{"compound": "amorphous HfO2 with 6.7 OH/nm²", "system": "tetrakis(dimethylamido)hafnium adsorbed on a full inhibitor layer of chlorotrimethylsilane (bound by SiMe3Cl + H* → SiC3H9* + HCl; 2.5 per nm²), 1.19 nm² cell, gas at 10 Pa", "method": "transition-state theory on optB88-vdW//r²SCAN+rVV10", "remark": "not checked against measurements; one patch of a glass that a learned potential made; with estimated vibrations", "lg θeq for molecular adsorption at 250 °C, with no reactions considered": -4.6}